Task: estimate the r²SCAN result for Mn4FeCo3Al4 (I4mm) (remark: doubtful: it relaxed to a cell whose proportions differ from the given one's by over 8%).
Answer: average DOS within approximately ±0.4 eV of the Fermi level 0.646 states/eV per atom, spin polarization near the Fermi level -27.39 %, isotropic shear modulus μ (Hill approximation) 82.89 GPa, E_Hill 198.4 GPa, highest zone-center phonon frequency of the computed cell 382.9 cm⁻¹ and largest atomic spin magnetic moment 3.255 Bohr magnetons